Simulation summary

NiCu (P4/mmm) (same cell size and shape as AuCu) was studied in MS2, where its density of states within about 0.2 eV of the Fermi level equals 1.459 states/eV per atom, its mean Fermi velocity equals 2.337 10⁵ m/s, its spin polarisation near the Fermi level equals -76.29 % and its largest spin moment on one atom equals 0.647 μB.
Experimentally, SiC (F-43m) has a smallest direct gap of 6.0 eV (3C, 298 K). Within PBE0, β-silicon carbide is found to have a calculated smallest direct gap of 6.493 eV.
KYO2 (R-3m) was studied in BLYP, where its shear modulus (Hill average) equals 49.76 GPa, its Young's modulus (Hill average) equals 123.0 GPa, its elastic constant C11 equals 183.2 GPa, its elastic constant C12 equals 49.38 GPa and its elastic constant C13 equals 27.92 GPa.
Within DFT (PBEsol), SrGa4 (I4/mmm) is found to have a density of states within about 0.2 eV of the Fermi level of 0.215 states/eV per atom, a Drude plasma energy (mean over directions) of 4.714 eV, a Drude plasma energy (in the basal plane) of 5.372 eV, a Drude plasma energy (along c) of 2.990 eV, a resistivity times mean free path, ρλ (mean over directions) of 22.30 10⁻¹⁶ Ω m² and a resistivity times mean free path, ρλ (in the basal plane) of 17.79 10⁻¹⁶ Ω m².